{"compound": "Heusler AlScAu2", "system": "DFT-r2SCAN optimised crystal structure", "method": "r2SCAN+SOC + Boltzmann transport with a constant mean free path", "remark": "the same calculation in r2SCAN missed its lab check", "ordinary weak-field Hall coefficient at 295 K (negative if electron-like) [×10⁻¹⁰ m³/C]": 0.577}
{"compound": "Ga5NiLu3", "space_group": "P-62m, No. 189", "system": "DFT-r2SCAN optimised crystal structure", "method": "LAK + Boltzmann transport with a constant mean free path", "remark": "the same calculation in r2SCAN missed its lab check; the mean Hall coefficient's sign depends on the scattering that is assumed", "ordinary weak-field Hall coefficient at 295 K (negative if electron-like) (field along a) [×10⁻¹⁰ m³/C]": 0.485, "ordinary weak-field Hall coefficient at 295 K (negative if electron-like) (field along c) [×10⁻¹⁰ m³/C]": -5.59, "ordinary weak-field Hall coefficient at 295 K (negative if electron-like) (averaged over directions) [×10⁻¹⁰ m³/C]": -1.54}
{"compound": "ReTi2B2", "space_group": "P4/mbm, No. 127", "system": "DFT-r2SCAN optimised crystal structure", "method": "r2SCAN + Boltzmann transport with a constant relaxation time", "remark": "this method missed its lab check on Hall coefficients for a constant mean free path; a component's sign depends on the scattering that is assumed; so anisotropic that a polycrystal's value can lie far from the mean", "ordinary weak-field Hall coefficient at 295 K (negative if electron-like) (field along a) [×10⁻¹⁰ m³/C]": 0.800, "ordinary weak-field Hall coefficient at 295 K (negative if electron-like) (field along c) [×10⁻¹⁰ m³/C]": 1.90, "ordinary weak-field Hall coefficient at 295 K (negative if electron-like) (averaged over directions) [×10⁻¹⁰ m³/C]": 1.17}
{"compound": "LiSnS2", "space_group": "R-3m", "system": "r2SCAN structure", "method": "HSE06 + Boltzmann transport with a constant mean free path", "remark": "the same calculation in r2SCAN missed its lab check; the lattice has imaginary phonons at 295 K in one or more functionals; the mean Hall coefficient's sign depends on the scattering that is assumed", "ordinary weak-field Hall coefficient at 295 K (negative if electron-like) (field along a) [×10⁻¹⁰ m³/C]": 1.78, "ordinary weak-field Hall coefficient at 295 K (negative if electron-like) (field along c) [×10⁻¹⁰ m³/C]": -2.99, "ordinary weak-field Hall coefficient at 295 K (negative if electron-like) (averaged over directions) [×10⁻¹⁰ m³/C]": 0.193}
{"compound": "PbSr", "space_group": "Cmcm, No. 63", "system": "structure optimized with r2SCAN, axes chosen so that b > a > c", "method": "PBEsol + Boltzmann transport with a constant relaxation time", "remark": "the same calculation in r2SCAN missed its lab check on Hall coefficients for a constant mean free path; a component's sign depends on the scattering that is assumed; so anisotropic that a polycrystal's value can lie far from the mean", "ordinary weak-field Hall coefficient at 295 K (negative if electron-like) (field along a) [×10⁻¹⁰ m³/C]": -14.6, "ordinary weak-field Hall coefficient at 295 K (negative if electron-like) (field along b) [×10⁻¹⁰ m³/C]": 9.10, "ordinary weak-field Hall coefficient at 295 K (negative if electron-like) (field along c) [×10⁻¹⁰ m³/C]": -1.00, "ordinary weak-field Hall coefficient at 295 K (negative if electron-like) (averaged over directions) [×10⁻¹⁰ m³/C]": -2.18}
{"compound": "GaPtLa", "space_group": "Pnma, No. 62", "system": "r2SCAN-optimized geometry with lattice parameters b < a < c", "method": "PBEsol + Boltzmann transport with a constant mean free path", "remark": "the same calculation in r2SCAN missed its lab check; the mean Hall coefficient's sign depends on the scattering that is assumed", "ordinary weak-field Hall coefficient at 295 K (negative if electron-like) (field along a) [×10⁻¹⁰ m³/C]": -0.501, "ordinary weak-field Hall coefficient at 295 K (negative if electron-like) (field along b) [×10⁻¹⁰ m³/C]": -1.36, "ordinary weak-field Hall coefficient at 295 K (negative if electron-like) (field along c) [×10⁻¹⁰ m³/C]": 0.087, "ordinary weak-field Hall coefficient at 295 K (negative if electron-like) (averaged over directions) [×10⁻¹⁰ m³/C]": -0.592}
{"compound": "C15 W2Zr", "system": "DFT-r2SCAN optimised crystal structure", "method": "LAK + Boltzmann transport with a constant mean free path", "remark": "the same calculation in r2SCAN missed its lab check; the mean Hall coefficient's sign depends on the scattering that is assumed", "ordinary weak-field Hall coefficient at 295 K (negative if electron-like) [×10⁻¹⁰ m³/C]": -3.04}
{"compound": "NiPt2Ge", "space_group": "Fmmm, No. 69", "system": "relaxed using the r2SCAN functional, a the shortest axis and c the longest", "method": "LAK + Boltzmann transport with a constant mean free path", "remark": "the same calculation in r2SCAN missed its lab check; the mean Hall coefficient's sign depends on the scattering that is assumed", "ordinary weak-field Hall coefficient at 295 K (negative if electron-like) (field along a) [×10⁻¹⁰ m³/C]": 13.7, "ordinary weak-field Hall coefficient at 295 K (negative if electron-like) (field along b) [×10⁻¹⁰ m³/C]": 9.59, "ordinary weak-field Hall coefficient at 295 K (negative if electron-like) (field along c) [×10⁻¹⁰ m³/C]": 8.96, "ordinary weak-field Hall coefficient at 295 K (negative if electron-like) (averaged over directions) [×10⁻¹⁰ m³/C]": 10.8}
{"compound": "Rh3YC", "space_group": "Pm-3m, No. 221", "system": "DFT-r2SCAN optimised crystal structure", "method": "r2SCAN+SOC + Boltzmann transport with a constant mean free path", "remark": "the same calculation in r2SCAN missed its lab check; the mean Hall coefficient's sign depends on the scattering that is assumed", "ordinary weak-field Hall coefficient at 295 K (negative if electron-like) [×10⁻¹⁰ m³/C]": -10.5}
{"compound": "NiGa5", "space_group": "I4/mcm", "system": "r2SCAN structure", "method": "HSE06 + Boltzmann transport with a constant mean free path", "remark": "the same calculation in r2SCAN missed its lab check; the mean Hall coefficient's sign depends on the scattering that is assumed; so anisotropic that a polycrystal's value can lie far from the mean", "ordinary weak-field Hall coefficient at 295 K (negative if electron-like) (field along a) [×10⁻¹⁰ m³/C]": -0.235, "ordinary weak-field Hall coefficient at 295 K (negative if electron-like) (field along c) [×10⁻¹⁰ m³/C]": -5.70, "ordinary weak-field Hall coefficient at 295 K (negative if electron-like) (averaged over directions) [×10⁻¹⁰ m³/C]": -2.06}
{"compound": "Nb4V2Si5", "space_group": "Ibam", "system": "r2SCAN structure, axes c < a < b", "method": "PBEsol + Boltzmann transport with a constant relaxation time", "remark": "the same calculation in r2SCAN missed its lab check on Hall coefficients for a constant mean free path; a component's sign depends on the scattering that is assumed", "ordinary weak-field Hall coefficient at 295 K (negative if electron-like) (field along a) [×10⁻¹⁰ m³/C]": -5.38, "ordinary weak-field Hall coefficient at 295 K (negative if electron-like) (field along b) [×10⁻¹⁰ m³/C]": -3.28, "ordinary weak-field Hall coefficient at 295 K (negative if electron-like) (field along c) [×10⁻¹⁰ m³/C]": -2.76, "ordinary weak-field Hall coefficient at 295 K (negative if electron-like) (averaged over directions) [×10⁻¹⁰ m³/C]": -3.81}
{"compound": "Ga2NiLu", "space_group": "Cmcm, No. 63", "system": "r2SCAN-optimized geometry with lattice parameters a < c < b", "method": "r2SCAN + Boltzmann transport with a constant relaxation time", "remark": "this method missed its lab check on Hall coefficients for a constant mean free path", "ordinary weak-field Hall coefficient at 295 K (negative if electron-like) (field along a) [×10⁻¹⁰ m³/C]": 1.39, "ordinary weak-field Hall coefficient at 295 K (negative if electron-like) (field along b) [×10⁻¹⁰ m³/C]": 5.08, "ordinary weak-field Hall coefficient at 295 K (negative if electron-like) (field along c) [×10⁻¹⁰ m³/C]": 3.73, "ordinary weak-field Hall coefficient at 295 K (negative if electron-like) (averaged over directions) [×10⁻¹⁰ m³/C]": 3.40}
{"compound": "Nb4CuSi", "space_group": "P4/mcc", "system": "r2SCAN structure", "method": "PBEsol + Boltzmann transport with a constant relaxation time", "remark": "the same calculation in r2SCAN missed its lab check on Hall coefficients for a constant mean free path; the mean Hall coefficient's sign depends on the scattering that is assumed; so anisotropic that a polycrystal's value can lie far from the mean", "ordinary weak-field Hall coefficient at 295 K (negative if electron-like) (field along a) [×10⁻¹⁰ m³/C]": -2.30, "ordinary weak-field Hall coefficient at 295 K (negative if electron-like) (field along c) [×10⁻¹⁰ m³/C]": 0.941, "ordinary weak-field Hall coefficient at 295 K (negative if electron-like) (averaged over directions) [×10⁻¹⁰ m³/C]": -1.22}
{"compound": "SnNi4Sc", "space_group": "F-43m, No. 216", "system": "DFT-r2SCAN optimised crystal structure", "method": "PBEsol + Boltzmann transport with a constant mean free path", "remark": "the same calculation in r2SCAN missed its lab check", "ordinary weak-field Hall coefficient at 295 K (negative if electron-like) [×10⁻¹⁰ m³/C]": -0.454}
{"compound": "Heusler Au2ZrIn", "space_group": "Fm-3m", "system": "r2SCAN structure", "method": "r2SCAN+SOC + Boltzmann transport with a constant relaxation time", "remark": "the same calculation in r2SCAN missed its lab check on Hall coefficients for a constant mean free path", "ordinary weak-field Hall coefficient at 295 K (negative if electron-like) [×10⁻¹⁰ m³/C]": -4.29}
{"compound": "RuLaSi2", "space_group": "P2_1/m, No. 11", "system": "r2SCAN-optimized geometry with lattice parameters b < a < c", "method": "r2SCAN+SOC + Boltzmann transport with a constant relaxation time", "remark": "the same calculation in r2SCAN missed its lab check on Hall coefficients for a constant mean free path; a component's sign depends on the scattering that is assumed", "ordinary weak-field Hall coefficient at 295 K (negative if electron-like) (averaged over directions) [×10⁻¹⁰ m³/C]": 1.73}